clean TiN(100), MoCl5 adsorbed on a full inhibitor layer of benzoic acid (bound by PhCOOH → C7H5O2* + ½ H2; 5.6 per nm²), 1.78 nm² supercell by rev-vdW-DF2//r2SCAN+rVV10 (remark: not checked against measurements; the adsorbed precursor is ionized, so this holds only at about one per cell) -> molecular adsorption energy (negative if bound) -1.65 eV
clean tungsten (110) surface, MoCl5 adsorbed on a full inhibitor layer of aniline (bound by aniline → C6H6N* + ½ H2; 2.7 per nm²), 1.48 nm² supercell by optB88-vdW//r2SCAN+rVV10 (remark: not checked against measurements; the inhibitors move aside, over an unknown barrier) -> molecular adsorption energy (negative if bound) -3.86 eV
amorphous SiO2 with 4.1 OH per nm², H2O adsorbed on a full inhibitor layer of (dimethylamino)dimethyl(octyl)silane (bound by SiMe2(nOct)(NMe2) + H* → SiC10H23* + C2H7N; 2.8 per nm²), 1.45 nm² cell by rev-vdW-DF2//r2SCAN+rVV10 (remark: r2SCAN+rVV10 missed its lab check on layers' densities and losses; one patch of a glass that a learned potential made; the reference surface relaxed to a lower form; the slab has a lower form) -> molecular adsorption energy (negative if bound) -0.32 eV
amorphous HfO2 surface bearing 6.7 OH groups per nm², H2O adsorbed on a full inhibitor layer of trimethoxy(phenyl)silane (bound by SiPh(OMe)3 + H* → SiC8H11O2* + CH4O; 2.5 per nm²), 1.19 nm² supercell by HSE06-D3(BJ)//r2SCAN+rVV10 (remark: r2SCAN+rVV10 missed its lab check on layers' densities and losses; one patch of a glass that a learned potential made) -> molecular adsorption energy (negative if bound) -0.62 eV
clean copper (111) surface, Si(NCO)4 adsorbed on a full inhibitor layer of butanethiol (bound by BuSH → C4H9S* + ½ H2; 6.1 per nm²), 1.48 nm² supercell by r2SCAN+rVV10 (remark: not checked against measurements) -> molecular adsorption energy (negative if bound) -0.41 eV
clean ruthenium (0001) surface, bis(cyclopentadienyl)dimethylhafnium adsorbed on a full inhibitor layer of (dimethylamino)trimethylsilane (bound by SiMe3(NMe2) → SiC5H14N* + ½ H2; 1.9 per nm²), 1.57 nm² supercell by r2SCAN+rVV10 (remark: not checked against measurements) -> molecular adsorption energy (negative if bound) -0.63 eV